First-principles data

PBEsol+DMFT predicts that BaPtNiAl5 (No. 44) has a maximum dynamically screened moment of a d shell in the paramagnetic state of 0.021 μ_B, a highest instantaneous on-site magnetic moment of the d electrons of 0.939 μ_B and a quasi-particle mass in units of the bare band mass of 1.026.
DFT-HSE06 predicts that Cs2HfO3 (No. 64) (remark: doubtful: it includes the strain energy of another functional's geometry) has an energy per atom referenced to the P21/c structure of -18.86 meV atom⁻¹.
MS-PBEl predicts that Cr4InTe8 (F-43m) (spins parallel) has a density of states N(E) averaged over approximately EF ± 0.4 eV of 0.311 states/eV per atom, a spin polarisation of the electronic states near the Fermi level of 32.65 % and a max. atomic spin moment ms of 3.161 μ_B.
DFT-r2SCAN gives Hf3NbMn4 (Pmmm) a density of states N(E) averaged over approximately EF ± 0.2 eV of 1.018 states/eV per atom.
PET-MAD-S 1.6+D3(BJ) (machine-learned potential) predicts that GaBN2 (P-6m2) has a G_Hill of 19.99 GPa, a Hill-averaged Young's modulus of 55.94 GPa, a c11 of 390.2 GPa, a c12 of 353.7 GPa, a c13 of 2.73 GPa and a c33 of 17.36 GPa.
DFT-r2SCAN gives RuFeCo4 (No. 47) (remark: doubtful: it includes the strain energy of another functional's geometry) an E_form of 0.12 eV per atom.
DFT-PBEsol predicts that CoAg (No. 166) (ε_biax = +1.6% in the (0001) plane) has a cell length a of 2.714 Å, a c-axis length of 13.16 Å, a mass density of 9.902 g/cm^3, an average nearest-neighbour interatomic distance of 2.695 Å, a shortest Co–neighbor distance in the first coordination shell of 2.695 Å and a longest center-to-vertex distance in the Co coordination polyhedron of 2.714 Å.
DFT-PBEsol predicts that ScGaB2O6 (No. 148) has an effective mass of electrons of 1.64 m_e.